Task: estimate the rev-vdW-DF2 result for Ru(acac)3* + O* → Ru(CH3C(O)CHC(CH2)O)(acac)2* + OH* on Ru(0001) (acac: acetylacetonate) (remark: the barrier may be too low, as DFT didn't follow the whole path).
Answer: C-H distance in the transition state (breaking bond) 1.44 Å, H-O distance in the transition state (forming bond) 1.16 Å, magnitude of the transition state's imaginary frequency (rigid slab) 1005 cm-1, net Bader charge on the adsorbate in the transition state -1.75 e and zero-point correction to the forward barrier -0.13 eV

Task: estimate the rev-vdW-DF2 result for the reaction Ir(MeCp)(chd)* → Ir(cyclo[CH2CHCHCHCHCH])(MeCp)* + H* on Ir(111) precovered with 5.6 NH per nm² (1.61 nm² cell, chd: 1,3-cyclohexadiene) (remark: the layer has a lower arrangement that the search missed; the search may have missed a lower arrangement of the layer).
Answer: C-H distance in the transition state (breaking bond) 1.58 Å, magnitude of the transition state's imaginary frequency (rigid slab) 862 cm-1, net Bader charge on the adsorbate in the transition state -0.02 e and zero-point correction to the forward barrier -0.18 eV

Q: What does rev-vdW-DF2 give for cyclo[CCH(O)CH2CH2CCHCHCH]* → cyclo[C(O)CCHCHCHCCH2CH2]* + H* on Rh(211)?
A: The C-H distance in the transition state (breaking bond) is 1.54 Å, the magnitude of the transition state's imaginary frequency (rigid slab) is 769 cm-1, the net Bader charge on the adsorbate in the transition state is -0.76 e and the zero-point correction to the forward barrier is -0.19 eV.

Task: estimate the rev-vdW-DF2 result for the reaction CH3C(CH)O* → CH3C(C)O* + H* on Mo(321).
Answer: C-H distance in the transition state (breaking bond) 1.41 Å, magnitude of the transition state's imaginary frequency (rigid slab) 624 cm-1, net Bader charge on the adsorbate in the transition state -1.51 e and zero-point correction to the forward barrier -0.16 eV